Simulation summary

Compound, Symmetry, Case, Method, Remark, Result
Si-H cleavage reaction between the F⁻ anion and silicon in aqueous media (cluster model: SiH(SiH3)2-H), -, "1 further explicit water, etchant at 1 mol/L, associative path", ωB97M-V/C-PCM//B3LYP-D4, "this method missed its lab check; with so few waters the separated reactants lie too high, so the etchant seems too reactive", largest free energy barrier at 25 °C measured from the reactants or any preceding minimum 88.8 kJ/mol; log10 of the Eyring rate constant per bond (s⁻¹) at 25 °C and 1 M etchant -2.8
"Hf(NEtMe)4 adsorbed on Si(111), with one H on each top Si atom", -, "molecular adsorbate, areal density 0.65 nm⁻²", RPBE-D3//r²SCAN+rVV10, not checked against measurements, "energy of adsorption, negative when adsorption is favorable -0.64 eV"
"isolated Cu_ad on Ta(110) (biaxial tension, ε = 1.5%)", -, -, RPBE, not checked against measurements, Ea for hopping along the fast-diffusion direction 0.292 eV
CH3NH_ads → CH2NH_ads + H_ads on silicon-terminated NbSi2(10-12), -, -, r²SCAN+rVV10//rev-vdW-DF2, the same calculation in rev-vdW-DF2 missed its lab check, Ea from the adsorbed reactant 1.31 eV
HfRhGe, Pnma, "r2SCAN structure, axes b < a < c", HSE06, -, "ballistic-limit conductance per cross-sectional area, current crossing the (111) plane 0.452 ×10¹⁵ S/m²"
CH3C(CH)CHC(C)CH2 on the (10-15) surface of ruthenium, -, -, r²SCAN+rVV10//rev-vdW-DF2, the same calculation in rev-vdW-DF2 missed its lab check, "E_f (vs. CH4(g), H2(g)) 5.20 eV"
formation of [Sc(HPO4)(H2O)5]⁺ from [Sc(H2O)7]³⁺ and HPO4²⁻ in aqueous solution with release of 2 H2O, -, "ligand, in any protonation state: phosphate", ωB97M-V/SMD//B3LYP-D4 with 12 explicit outer waters plus a DLPNO-CCSD(T) correction found without them, the same calculation in ωB97M-V/SMD missed its lab check; the method's mean absolute error on like measurements is 2.3 log units, base-10 logarithm of the binding constant K at 25 °C 10.3
hafnium zirconium oxide (HfZrO4), P-1, "Au substituting for Zr (Au_Zr), alloy with ordered site occupancies", DD-RSH-CAM, -, emission FWHM at 300 K for hole capture in charge state -2 0.77 eV
isolated neutral O–In diatomic system, -, "lowest electronic state found, relative to the separated-atom limit", scalar-relativistic MP2, not checked against measurements, interaction potential at an internuclear distance of 0.2 Å 7386.5 eV; interaction potential at an internuclear distance of 0.25 Å 4566.3 eV; interaction potential at an internuclear distance of 0.3 Å 2986.3 eV; interaction potential at an internuclear distance of 0.35 Å 2061.0 eV; interaction potential at an internuclear distance of 0.4 Å 1483.6 eV; interaction potential at an internuclear distance of 0.45 Å 1088.2 eV
gaseous Ru(C4H6), -, name: (butadiene)ruthenium, ωB97M-V//ωB97X-D3(BJ), -, ground-state multiplicity 1
H2S precursor or reactant on a fluorinated hexagonal wurtzite ZnO(10-10) surface with 11.9 fluorine atoms per nm², -, "molecular adsorbate, areal density 0.75 nm⁻²", RPA@PBEsol//r²SCAN+rVV10, "not checked against measurements; the surface is metastable, as it has a lower form; a bond of the surface opens", "energy of adsorption, negative when adsorption is favorable -0.61 eV"
dissociative attachment of an electron to an isolated Ga(C3H5) molecule to give the allyl anion and atomic gallium, -, -, CCSD(T)//ωB97X-D3(BJ), not checked against measurements, thermodynamic threshold energy at 0 K 1.80 eV